## Mg3Hg12WS16 (I-43m), (001) surface
r²SCAN+rVV10 results
γ_surf: 0.32 J/m2

## PZT 50/50(211) surface (I4mm, no. 107)
r²SCAN results
remark: perhaps lowered by a distortion
γ_surf: 0.96 J/m2

## Hf2Ta2C3S (R3m), no spin
r²SCAN results
formation energy: -0.95 eV per atom

## CuGeAsS (R3m, no. 160)
r²SCAN results
shear modulus: 40 GPa
Young's modulus of elasticity: 101 GPa

## Hf4N3 (R3m, no. 160), He(i)
r²SCAN results
interstitial helium binding energy: -2.71 eV
change in cell volume induced by one extra helium atom: 4.2 Å^3
net cell magnetic moment change ΔM for one added He atom: -2.31 Bohr magnetons

## La2ZnPdO6 (R-3, no. 148)
HSE results
magnetic moment per atom: 0.00 Bohr magnetons per atom

## Hf3GeO8 (I-42m, no. 121)
derived from HSE06, and from the study of self-trapping (r²SCAN, with the carrier's self-interaction removed), with any spin-orbit correction results
calculated self-trapped electron level above the VBM (any SOC correction included in the gap): 3.80 eV

## Ag(NO3)2 (C2/c)
r²SCAN+D4 results
compression modulus: 25 GPa